## GaAl2Sb2As (Imm2)
DFT-PBE results
average volume per atom: 27.8 A^3/atom

## TiHf₂O₆ (Immm)
SevenNet-l3i5 (machine-learned potential) results
remark: without LO-TO splitting
highest phonon wavenumber at q = 0 (without LO–TO splitting): 646 1/cm

## Sn₃Ag (Pm-3m)
SevenNet-0 (machine-learned potential) results
average volume per atom: 25.3 A^3/atom

## Mo₂W (P-3m1)
EAM (force field) results
remark: without LO-TO splitting
highest phonon wavenumber at q = 0 (without LO–TO splitting): 254 1/cm

## TiMg₂SiO₆ (R3)
r2SCAN+rVV10 results
average volume per atom: 9.4 A^3/atom

## NiCo₃Si₈ (Pm-3m)
r2SCAN+rVV10 results
average volume per atom: 12.5 A^3/atom

## Sr₂NCl (R-3m), biaxially strained by -1.5% in the (0001) plane
DFT-PBE results
elastic strain energy: 3.950 meV/atom
average in-plane stress (tensile positive): -1.705 GPa

## In8Te4Se3S, sheet, +0.75% biaxial strain in its plane
PBE0@PBE results
calculated minimum direct band gap: 2.449 eV